First-principles data

We ran RPBE on a lone copper adatom on a pseudomorphic Au monolayer film on W(110) (remark: the same calculation in r2SCAN+rVV10 missed its lab check on metal adatoms; the added element's arrangement is assumed) and found that its E_ads (vs. isolated atom, negative = bound) is -2.337 eV.
We ran r2SCAN+rVV10 on a Cu self-adatom on Cu(111) in the presence of 0.25 ML S (remark: this method missed its lab check on metal adatoms; the added element's arrangement is assumed) and found that its E_ads (vs. isolated atom, negative = bound) is -3.966 eV.
When a single Cu adatom on the Ru(0001) surface alloy with 25 at.% Mn in the outermost layer is calculated with DFT-PBEsol (remark: the same calculation in r2SCAN+rVV10 missed its lab check on metal adatoms; the added element's arrangement is assumed), the E_ads (vs. isolated atom, negative = bound) is -3.634 eV.
We ran r2SCAN+rVV10 on a lone molybdenum adatom on a pseudomorphic Ru monolayer film on Ta(110) (remark: this method missed its lab check on metal adatoms; the adatom is metastable, as it's lower once it enters or rearranges the surface; the slab's magnetism may be an artefact; the clean slab's structure differs between functionals; the added element's arrangement is assumed) and found that its E_ads (vs. isolated atom, negative = bound) is -5.226 eV.
We ran r2SCAN+rVV10 on a single Mo adatom on Mo(110) with Ag in a quarter of its top layer (remark: this method missed its lab check on metal adatoms; the added element's arrangement is assumed) and found that its E_ads (vs. isolated atom, negative = bound) is -4.845 eV.
When a single Ir adatom on Ir(111) with Ge in a quarter of its top layer is calculated with DFT-PBEsol (remark: the same calculation in r2SCAN+rVV10 missed its lab check on metal adatoms; the adatom is metastable, as it's lower once it enters or rearranges the surface; the adatom is partly embedded, or the surface buckles under it; the added element's arrangement is assumed), the E_ads (vs. isolated atom, negative = bound) is -6.227 eV.
When N/TiN(100) (single adatom, bare surface) is calculated with rev-vdW-DF2 (remark: not checked against measurements), the E_ads (vs. isolated atom, negative = bound) is -4.150 eV.
We ran DFT-PBEsol on a single Cu adatom on Rh(111) with a quarter monolayer of C (remark: the same calculation in r2SCAN+rVV10 missed its lab check on metal adatoms; the added element's arrangement is assumed) and found that its E_ads (vs. isolated atom, negative = bound) is -3.586 eV.
When a single Zn adatom on bare α-quartz SiO2(0001), closed by siloxane bridges is calculated with r2SCAN+rVV10 (remark: this method missed its lab check on metal adatoms), the E_ads (vs. isolated atom, negative = bound) is -0.107 eV.